Simulation summary

r2SCAN+D3(BJ) gives Hf3TiS4Se4 [P-3m1] (+0.5% biaxial strain in the (0001) plane) a strain normal to the (0001) plane of -0.230 %.
HSE06+D3 gives Xe [Fm-3m, no. 225] a volume of 71.9 Å³/atom.
GGA-PBEsol predicts that Mg4NiO5 [C2/m, no. 12] (spins parallel) has a volume of 9.2 Å³/atom.
GGA-PBEsol gives Heusler MnFe2Si (+2% biaxial strain in the (001) plane) an orbital moment of the most magnetic element of 0.017 μB, an energy relative to the unstrained cell of 3.003 meV/atom and a mean in-plane stress, positive in tension of 4.202 GPa.
r²SCAN predicts that Mg2Y3 [P4/mmm, no. 123] (at 6 GPa) has a volume of 25.7 Å³/atom.
r²SCAN predicts that BaCa2Sn4 [Immm, no. 71] has a volume of 32.8 Å³/atom.
HSE predicts that Sr2SH2 [I4/mmm] has a volume of 19.0 Å³/atom.
MN12-SX gives Pt4AuCu5 [P4/mmm, no. 123] a calculated band gap of 0.00 eV.
PET-OMat-S (machine-learned potential) predicts that CoNi3 [P4/nmm, no. 129] has a volume of 10.8 Å³/atom.
r²SCAN gives La3Ag2NiSn3 [P-62m, no. 189] a bulk modulus of 70 GPa.
optB88-vdW gives a sheet of MoSSe a mean in-plane Young's modulus of the sheet of 112.0 N/m.
r²SCAN gives Mg3Zn4Si2 [P-62m, no. 189] a density of 4.334 g/cm³, a mean distance to the nearest neighbour of 2.607 Å, a lattice constant a of 6.507 Å, a lattice constant c of 4.081 Å and a mean distance from the Mg site to its 15 nearest neighbours of 3.067 Å.